| Compound | Space group | Theory | Energy above the convex hull [meV atom⁻¹] | Cohesive energy [eV per atom] | Theoretical density [g/cc] |
|---|---|---|---|---|---|
| ordered Mg0.5Cd0.5GeAs2 | I-4 | r2SCAN+rVV10 | 6 | 3.18 | 4.90 |
| In4GeS4 | Pa-3 | r²SCAN | 0.0 | 3.45 | 4.71 |